Simulation summary

Co(0001), with a full layer of H in fcc hollows versus amorphous HfO2 with 6.7 OH per nm², initial uptake of MoO2Cl2 with no inhibitor, precursor at 10 Pa by transition-state theory on optB88-vdW//r2SCAN+rVV10 (no better than guessing on published processes) (remark: r2SCAN+rVV10 missed its lab check on sticking probabilities; first steps on ideal surfaces, not a film's selectivity; one patch of a glass that a learned potential made; the limits are for a further step that takes 1 s or no time; this approach missed its lab check on selectivity) → lower limit of log10 of the uptake rate on hydrogen-covered cobalt over that on HfO2 at 250 °C -25.5, lower limit of log10 of the uptake rate on hydrogen-covered cobalt over that on HfO2 at 400 °C -23.4, lower limit of log10 of the uptake rate on hydrogen-covered cobalt over that on HfO2 at 550 °C -22.0, upper limit of the log₁₀ uptake-rate ratio, H-covered Co to HfO2, at 250 °C -14.3, upper limit of the log₁₀ uptake-rate ratio, H-covered Co to HfO2, at 400 °C -11.8, upper limit of the log₁₀ uptake-rate ratio, H-covered Co to HfO2, at 550 °C -10.1